First-principles data

crystal	case	method	remark	⁶⁷Zn C_Q [MHz]	asymmetry parameter of the nuclear quadrupole interaction
amorphous InGaZnO4	Zn atom (bonded to 4 O; 3.38 Å from the defect) at interstitial H (charge -1; as a hydroxyl; nearest metals In at 2.5 Å, In at 2.5 Å, In at 2.6 Å, Zn at 2.9 Å and Ga at 3.1 Å)	DFT (r2SCAN)	such values missed their lab check; a learned potential made the glass; metals trap two of the electrons, and in HSE06 such forms are almost never as stable as charge +1; includes a lasting rearrangement of the glass	15.7	0.76